Crystal, Space group, Functional, Remark, ω_max(Γ) [1/cm]
CaIn3, Pm-3m, DFT-HSE06, without LO-TO splitting, 181